Simulation summary

Formula  Symmetry  System  Theory  Remark  Result
a-SiO₂ with 4.1 surface OH sites per nm²  -  band of the torsion of OH bonded to Si (one mode per cell) at the reacting site after the step O-H* + O-MoOCl3* → (O)2MoOCl2* + HCl (earlier: MoOCl4 binds at O-H and loses Cl as HCl), lateral cell size 1.5 nm²  r2SCAN+rVV10  not checked against measurements; one small patch, and a learned potential made the glass; the product may have lower forms; less sure, as it couples to atoms that were held  integrated IR absorption intensity per cell, polarised along the surface normal 17 km/mol
clean monoclinic HfO₂(1̄11)  -  reaction GaMe3 → GaMe2* + Me* (dissociative adsorption), periodic cell with a 1.31 nm² cross section  HSE06-D3(BJ)//r2SCAN+rVV10  the saddle may be that of another motion  calculated thin-slab Eg at the TS including surface states 4.46 eV
H interstitial in amorphous In-Ga-Sn-O (In:Ga:Sn = 4:1:1)  -  per-site values, averaged  r²SCAN  a learned potential made the glass; not checked against measurements; leaves out levels buried in the valence band, so may be too shallow; some of its traps are shallow in r2SCAN, and may ionise in a larger cell  KS defect level (filled) relative to CBM, q = -1, hydroxyl configuration beside two trapped electrons -0.20 eV
(CH₃)₂NNH₂* → N(CH₃)₂* + NH₂* step on p-cymene-precovered Ru(0001) (0.6 cymene nm⁻²)  -  1.59 nm² cell, cymene: p-cymene  harmonic transition-state theory on RPBE//rev-vdW-DF2  may be too fast, as any rise to the separated fragments isn't counted  base-10 logarithm of the forward reaction rate constant in s⁻¹ at 200 °C 11.1; base-10 logarithm of the forward reaction rate constant in s⁻¹ at 300 °C 11.5; base-10 logarithm of the forward reaction rate constant in s⁻¹ at 400 °C 11.8
missing As atom near the interface of a HfO₂ film on GaAs(110)  -  distance into GaAs from interface 1 of 5.0 Å, interface 1 being the upper (110) face of GaAs against HfO₂, neighbours 4 Ga  r²SCAN  one site in one model; a metastable level in HSE06; the defect moves or rebonds away from this site; the same calculation in HSE06 missed its lab check  (-1/-2) charge transition level above the VBM of GaAs 0.82 eV; (-2/-3) charge transition level above the VBM of GaAs 0.48 eV
single tantalum adatom on the clean (100) surface of germanium with a p(2×2) buckled-dimer reconstruction  -  -  transition-state theory on rev-vdW-DF2 with r2SCAN+rVV10's prefactor  the same calculation in r2SCAN+rVV10 missed its lab check on barriers; it lies within the top layers, so is no ordinary adatom  rate constant k_hop(25 °C) per path, easiest direction 3.5e-28 s⁻¹; rate constant k_hop(100 °C) per path, easiest direction 4.3e-20 s⁻¹; rate constant k_hop(250 °C) per path, easiest direction 7e-11 s⁻¹; rate constant k_hop(400 °C) per path, easiest direction 9e-06 s⁻¹
sinoite (Si₂N₂O)  -  carbon–carbon defect pair (C_N–C_N), charge -1, spin 1/2, about C1 symmetry, nucleus: O with 2 Si at 1.61 to 1.63 Å, 2.79 Å from the atom with the most spin  r2SCAN on HSE06 geometries  in a test radical the isotropic part was over 25% off the all-electron value  ¹⁷O Fermi contact term -13.1 MHz; ¹⁷O anisotropic hfi parameter (A∥ − a)/2 -2.18 MHz
slab model of the antipolar orthorhombic Pbca Hf₀.₅Zr₀.₅O₂ (100) surface (free-standing, 6 cation layers)  -  Miller indices referred to a 10.0 × 5.2 × 5.1 Å cell, alternating Hf and Zr planes, 2 NH₃ adsorbed per 27 Å² cell on each surface  one-shot HSE06 on r2SCAN+rVV10 orbitals and geometries  not checked against measurements; sensitive to the arrangement of H; the k-mesh can miss a band edge  ionisation energy (mean of both faces) 5.37 eV
amorphous In-Ga-Zn oxide (In:Ga:Zn = 5:1:6)  -  O atom (neighbours Zn at 1.96 Å (which has 4 O), Zn at 1.96 Å (4 O), Zn at 1.98 Å (3 O), In at 2.16 Å (6 O); 3.08 Å from the defect) at an O vacancy with one H 4.0 Å away (charge 0; as H on metal; the missing O was bonded to 4 Zn; the metals nearest to the vacant site are Zn at 1.7 Å, Zn at 1.9 Å, Zn at 2.0 Å, In at 2.5 Å and Zn at 3.2 Å)  r²SCAN  not checked against measurements; a learned potential made the glass; it may ionize in a larger cell; this form is never the stable one in HSE06  ¹⁷O isotropic hyperfine coupling constant -36.1 MHz; ¹⁷O hyperfine tensor eigenvalue closest to zero -28.6 MHz; ¹⁷O hyperfine coupling Ayy (intermediate-magnitude principal value) -28.9 MHz; principal ¹⁷O hyperfine coupling constant of largest magnitude -50.9 MHz
β-Ga2O3 (C2/m) with P on 4.17% of the Ga sites (1.6×10²¹ cm⁻³)  -  periodic array of neutral dopants, site beside 4 O, at the undoped r2SCAN lattice, site symmetry m, no spin-orbit coupling  HSE06 on r2SCAN geometries  not checked against measurements; another form is close in energy, and other methods may prefer it  calculated center of gravity of the in-gap impurity band relative to the valence-band maximum 2.78 eV; calculated lowest energy of the dopant-induced band in the gap, referenced to the top of the valence band 2.52 eV; calculated upper edge of the dopant-induced band in the gap with respect to the valence-band maximum 2.84 eV; occupancy of the in-gap impurity band 100 %; percentage phosphorus character of the dopant-induced band in the gap 35 %; weight of the in-gap impurity band on the neighbors of P 44 %
amorphous HfO2 on amorphous Al2O3  -  Hf atom (bonded to 7 O at 2.02 to 2.36 Å; 1.7 Å from the defect's centre; 0.6 Å into the amorphous HfO2 from the interface) at an O vacancy (charge +2; 0.5 Å into the amorphous HfO2 from the interface) in a stack  r2SCAN ΔSCF on HSE06 geometries  atoms' shifts narrowly missed their lab check; one small model of the interface; includes a wider rearrangement of the stack; atoms move off their sites; the frozen core made Hf's shifts 21% too large in test molecules  Hf 4f binding energy shift relative to the average inside the defect-free amorphous HfO₂ 0.75 eV
amorphous 4:1:1 indium-gallium-zinc oxide  -  O atom (bonded to 2 In and 2 Zn; 2.97 Å from the defect) at an O vacancy (charge 0; the missing O was bonded to 3 In and 2 Zn; nearest metals In at 1.5 Å, In at 2.3 Å, In at 2.4 Å, Zn at 2.4 Å and Zn at 2.5 Å)  r²SCAN  such values missed their lab check; a learned potential made the glass  C_Q(¹⁷O) -1.55 MHz; quadrupolar asymmetry 0.39
HfO₂:(Si,Ce) in the polar Pca2₁ phase, on 3.12% and 3.12% of cation sites respectively  -  cell and ions relaxed to zero stress, single Hf₃₀SiCeO₆₄ SQS cell, single-domain state, 1 along the long axis, 3 along P measured from the fluorite phase  HSE  not checked against measurements  piezoelectric strain coefficient d33,f of a laterally clamped film, along c -3.59 pm/V
the reaction Ti(C6H6)2* → Ti(cyclo[CCHCHCHCHCH])(C6H6)* + H* on N/Ti-terminated TiN(100)  -  -  harmonic transition-state theory on RPBE//rev-vdW-DF2  the barrier may be too low, as DFT didn't follow the whole path; the reactant is unbound in this method, so this means little  base-10 logarithm of the forward reaction rate constant in s⁻¹ at 200 °C 3.2; base-10 logarithm of the forward reaction rate constant in s⁻¹ at 300 °C 4.8; base-10 logarithm of the forward reaction rate constant in s⁻¹ at 400 °C 6.0
hydroxylated hexagonal La2O3(0001), with 10.0 OH per nm²  -  surface O atom (bonded to H and 2 La; donating an H bond to O; 0.1 Å above the adsorbate-free surface's top heavy atom) beside the adsorbed product of the step O-Zr(NEtMe)3* + H2O → O-Zr(NEtMe)2(OH)* + HNEtMe (earlier: Zr(NEtMe)4 binds at O-H and loses NEtMe as HNEtMe), coverage 0.83 per nm²  HSE06 ΔSCF on r2SCAN+rVV10 geometries  its lab check passed, but had no case like this; one of several forms of this termination; the surface is metastable, as it has a lower form; the product may have lower forms; a little less sure, as it converged slowly  O 1s binding energy (referenced to the vacuum level of the adsorbate-free surface, calibrated to one measured line) 533.43 eV
Al₂Pt  Fm3̄m  C at a vacancy trap on the Al sublattice, C with 4 Al and 1 Pt neighbors, host Pt shifted to off-lattice positions  PBEsol on rescaled r2SCAN geometries  not checked against measurements; the lowest interstitial has a host atom off its site, which may take a high barrier to reach; in the undisturbed crystal it would dissolve less, bind to vacancies more strongly and perhaps move faster  Eb of interstitial C to the vacancy (no ZPE, Eb > 0 for attraction) 0.54 eV; zero-point-corrected vacancy binding energy E_bind of interstitial C (ZPE from r2SCAN, positive when binding is favorable) 0.52 eV
amorphous In-Ga oxide (In:Ga = 1:1)  -  O atom (bonded to 2 In and 1 Ga; 2.42 Å from the defect) at interstitial H (charge -1; as a hydroxyl; nearest metals Ga at 2.3 Å, Ga at 2.6 Å, In at 2.6 Å, In at 2.9 Å and Ga at 3.1 Å)  r²SCAN  not checked against measurements; a learned potential made the glass; metals trap two of the electrons, and in HSE06 such forms are almost never as stable as charge +1; includes a lasting rearrangement of the glass; without the cell's charged background, about 0.2 eV higher per unit of positive charge; with the core hole its sign may differ  ΔEB(O 1s, initial state) with respect to the pristine-film O average 0.14 eV; initial-state O 1s core-level binding energy shift relative to the same atom in the defect-free structure 0.11 eV
Ni(CH₂CHCH₂)₂/CH₃-covered δ-Ni₂Si(100) (b < a < c, Ni-terminated, 6.7 CH₃/nm²)  -  simulation cell of 1.05 nm² in the surface plane  RPBE//rev-vdW-DF2  the same calculation in rev-vdW-DF2 missed its lab check on clean surfaces  binding energy to the surface (negative if bound) 0.28 eV
adsorbate-free Ta(110) surface  -  ordered monolayer of the carboxylic acid C12H24O3 (R-COOH → RCOO* + ½ H2, R = 11-hydroxyundecyl), coverage 5.21 molecules nm⁻², 2 per surface cell  rev-vdW-DF2  not checked against measurements  work function of the surface without the monolayer 5.02 eV
amorphous indium zinc oxide with an atomic In:Zn ratio of 1:2  -  Zn atom (neighbours O at 1.88, 1.91, 2.02 and 2.41 Å; nearest metal Zn at 2.77 Å; 2.28 Å from the defect) at an O vacancy (charge +2; the missing O was bonded to 2 In and 2 Zn; nearest metals Zn at 2.3 Å, Zn at 2.3 Å, In at 2.7 Å, In at 3.0 Å and Zn at 3.0 Å)  r²SCAN  not checked against measurements; a learned potential made the glass; without the cell's charged background, about 0.2 eV higher per unit of positive charge; with the core hole its sign may differ  ΔEB(Zn 1s, initial state) with respect to the pristine-film Zn average 0.65 eV; initial-state Zn 1s core-level binding energy shift relative to the same atom in the defect-free structure 0.64 eV
near-interface N dangling bond with mixed back bonds (two Ga, one Al) for Si₃N₄ on polar-oriented Al₀.₂₅Ga₀.₇₅N  -  0.9 Å into the Al0.25Ga0.75N from interface 2, the N face, (000-1), of Al0.25Ga0.75N against Si3N4, total charge +1, reaction: N-H + H on an anion → bare N + H2  HSE  one path at one site in one model; a lower spin state wasn't relaxed; not checked against measurements  saddle-point energy referenced to the lone neutral dangling bond, a free H₂ molecule and a hole at the Al₀.₂₅Ga₀.₇₅N VBM -0.23 eV
the gas-phase abstraction RuOF4 + GeH3 → RuOF3 + GeH3F  -  -  ωB97X-D3(BJ)  -  internuclear separation of the reacting Ru–F bond in the first reactant 1.83 Å; Ru–F Mayer bond order in the first reactant (reacting bond) 0.83; Hirshfeld partial charge on the Ru atom of the first reactant 1.00 e
low-density a-InGaZnO₄ (ρ = 4.75 g/cm³)  -  hydroxyl's H at interstitial H (charge -1; with two electrons trapped on metals)  LAK on r2SCAN geometries  such values missed their lab check, which had only other elements; a learned potential made the glass; some sites may ionize in a larger cell; some sites aren't minima in HSE06; some sites include a lasting rearrangement of the glass; most sites are probably less stable than at charge +1  site-averaged ²H NMR quadrupolar coupling magnitude C_Q (34 sites) 0.257 MHz; ²H nuclear quadrupole coupling constant C_Q (absolute value, minimum over 34 sites) 0.158 MHz; max abs(C_Q) for ²H over 34 sites 0.320 MHz; 1σ dispersion in the magnitude of C_Q (e²qQ/h) for ²H over 34 sites 0.048 MHz
amorphous 1:3:6 indium-gallium-zinc oxide  -  O atom (bonded to 1 In and 3 Zn; 3.42 Å from the defect) at an O vacancy with one H 2.4 Å away (charge -1; as H on metal; the missing O was bonded to 2 In, 1 Ga and 1 Zn; the metals nearest to the vacant site are In at 1.7 Å, Ga at 1.9 Å, Zn at 2.3 Å, In at 2.6 Å and Zn at 3.4 Å)  LAK on r2SCAN geometries  such values missed their lab check; a learned potential made the glass; it may ionize in a larger cell; metals trap two of the electrons, and in HSE06 such forms are almost never as stable as charge +1  C_Q(¹⁷O) -2.12 MHz
heavily Pb-doped GaN (P6₃mc) at a doping level of 6.1×10²⁰ cm⁻³ (1.39% of Ga replaced)  -  non-SOC calculation, ordered array of neutral impurities, host at its undoped r2SCAN lattice constants  TASK on r2SCAN geometries  not checked against measurements  total spin moment per impurity 1 μB; local magnetic moment of Pb 0.23 μB; spin moment on the atoms adjacent to Pb 0.64 μB
GaN(0001) partially Cl-terminated, 3 Cl to every 4 top-layer Ga  -  one impact of a neutral 25 eV Ar atom, θ = 0°, impact point 0.1 Å from the topmost atom, Cl, trajectory 0.13 Å from Cl sitting 2.1 Å above the top and 0.40 Å from top-level Ga, T = 0 K, depth measured downward from the host's top atom, negative above it  r2SCAN molecular dynamics  the total energy wasn't well conserved; one trajectory, not a mean  instantaneous slab kinetic energy (t = 1.2 fs) 0.00 eV; instantaneous slab kinetic energy (t = 7.1 fs) 0.00 eV; instantaneous slab kinetic energy (t = 13 fs) 0.01 eV; instantaneous slab kinetic energy (t = 19.4 fs) 0.72 eV; instantaneous slab kinetic energy (t = 24.2 fs) 4.75 eV; instantaneous slab kinetic energy (t = 38.4 fs) 15.60 eV
free-standing HfO₂ slab (parent phase: monoclinic P21/c, orientation: (1̄11), cation layers: 6)  -  with 2 H2O taken up on each face, doped with 1 Si for Hf per 44 Å² cell, dopants in the middle layers  one-shot HSE06 on r2SCAN+rVV10 orbitals and geometries  not checked against measurements; sensitive to the arrangement of H; the k-mesh can miss a band edge  ionisation energy on the higher-vacuum-level side 7.18 eV; ionisation energy I measured to the lower of the slab's two vacuum levels 7.12 eV; E_vac − E_CBM at the surface with the higher vacuum level 1.36 eV; electron affinity χ at the face with the lower vacuum level 1.30 eV; calculated electronic band gap (counting any surface states) 5.82 eV
In impurity at the coincidence-matched Ru(0001)/Ta(110) (bcc) heterointerface  -  solute coverage 1 atom per 0.76 nm², 6:5 coincidence cell, 19.5° rotation, Ta strained 0.2% and -1.8%  GGA-PBEsol  the same calculation in r2SCAN missed its lab check; an idealized interface, with no sites tried inside the Ta; the conductor would break within itself first  Rice-Wang ΔW_sep per solute, solute retained on the cleaved Ta surface (< 0 embrittling) -1.07 eV
wurtzite ZnO  P63mc  Mo on Zn's site, charge +3, spin 1/2, about Cs symmetry, nucleus: O with 1 Mo at 1.86 Å and 3 Zn at 2.10 to 2.20 Å, 1.86 Å from the atom with the most spin, mean of 2 alike  PBEsol on HSE06 geometries  -  ¹⁷O Fermi contact term -0.56 MHz; ¹⁷O anisotropic hfi parameter (A∥ − a)/2 -8.83 MHz; ¹⁷O quadrupole coupling constant 2.34 MHz; spin-up minus spin-down electron count in the atom's Voronoi cell 0.054 electrons
amorphous In-Zn oxide (In:Zn = 2:1)  -  O atom (neighbours Zn at 1.98 Å (which has 3 O), Zn at 2.09 Å (5 O), In at 2.20 Å (6 O), In at 2.23 Å (5 O); 2.45 Å from the defect) at an O vacancy (charge 0; the missing O was bonded to 3 In and 1 Zn; nearest metals In at 1.7 Å, Zn at 1.8 Å, In at 2.2 Å, In at 3.0 Å and In at 3.3 Å), 1 eV broadening, energy scale calibrated to ZnO's measured peak  r2SCAN with half a core hole  such values missed their lab check; a learned potential made the glass; it may ionize in a larger cell  oxygen K-edge photoabsorption onset (defined by σ reaching 0.25 Mb) 530.69 eV; O K-edge absorption centroid position in the 528–548 eV window 538.23 eV; X-ray absorption peak energy Ep (O K edge, 1st of 2 peaks) 534.4 eV; hν at the 2nd of 2 O K-edge absorption maxima 537.8 eV
zinc blende Si₀.₅Ge₀.₅  F4̄3m  fluorine–tin defect pair (Fᵢ–Sn_Ge), an ordered alloy, charge +1, C1 but nearly Cs symmetry, atom: the defect's F, with 1 Si and 1 Sn as neighbours  r²SCAN  the defect has a further local mode, which wasn't calculated  largest eigenvalue of the on-site force-constant matrix (all other atoms held fixed) 24.7 eV/Å²; on-site force constant along the intermediate principal axis (all other atoms fixed) 2.66 eV/Å²; on-site force constant along the softest direction (all other atoms fixed) 0.96 eV/Å²
Si₃N₄/GaN (polar faces)  -  N atom (bonded to 3 Si at 1.68 to 1.81 Å; 2.8 Å from the defect's centre; 5.1 Å into the amorphous Si3N4 from the interface at the Ga face (0001) of GaN) at an N dangling bond (backed by two Si) (charge -1; 3.2 Å into the amorphous Si3N4 from the interface at the Ga face (0001) of GaN) in a stack  r2SCAN ΔSCF on HSE06 geometries  atoms' shifts narrowly missed their lab check; one small model of the interface; the defect has rebonded away from its first site  N 1s binding energy shift with respect to the same atom without the defect -0.29 eV